First-principles data

At the r2SCAN level, Sr2Pt4AuGe3 (P-4m2) shows a ρλ along the worst axis of 31.4 ×10⁻¹⁶ Ω m².